Formula & Space group & Case & Method & Remark & Energy of substitution [eV] \\
\hline
Bi3AsS6 & Cmc2_1, #36 & Te replacing S (Te_S) (next to 1 As and 3 Bi), 1 in 24 & r²SCAN+D3(BJ)-ATM & - & 0.46 \\
Heusler TiCu2Al & - & Sn replacing Al (Sn_Al), 1 in 8 & r²SCAN+SOC & - & 0.99 \\
YSc5AlN7 & Cm, #8 & C replacing N (C_N) (site 2 of 7), 1 in 14 & SCAN+rVV10 & doubtful: it includes the strain energy of another functional's geometry & 4.08 \\
Cs2PdH2 & I4/mmm, #139 & Ba replacing Cs (Ba_Cs), 1 in 10 & SCAN+rVV10 & doubtful: it includes the strain energy of another functional's geometry & -0.39 \\
SnSi2 & P2/m, #10 & Al replacing Si (Al_Si) (site 2 of 4), 1 in 16 & PBEsol & - & -0.02 \\
BaSrMgTaO6 & F-43m, #216 & K replacing Sr (K_Sr), 1 in 4 & PBEsol & - & 4.33 \\
MgZr3Ti2 & P4/mmm, #123 & Ag replacing Mg (Ag_Mg), 1 in 4 & r2SCAN & - & 0.01 \\
Co2Zr3Si4 & C2/m, #12 & Hf replacing Zr (Hf_Zr) (13-fold site), 1 in 9 & optB88-vdW & doubtful: it includes the strain energy of another functional's geometry & 0.03 \\